When orthorhombic YSc2O4 [Cmcm, No. 63] is calculated with r2SCAN, the calculated VBM–CBM gap is 0.00 eV.
When triclinic KC3O5N4H [P-1, No. 2] is calculated with HSE06, the calculated VBM–CBM gap is 3.84 eV.